Calculated properties

- cubic Y2O3 in #206, hydrogen interstitial paired with the hydrogen interstitial (H_{i}–H_{i}), charge -1, spin 1/2, about C3 symmetry, nucleus: Y with 6 O at 2.27 to 2.31 Å, 4.36 Å from the atom with the most spin, mean of 3 alike: HSE06 (remark: this charge is never the stable one; the isotropic part lacks core polarization) ⁸⁹Y Fermi contact coupling a_iso -2.85 MHz, Y-89 axial HFCC b (A∥ = a_iso + 2b) -0.44 MHz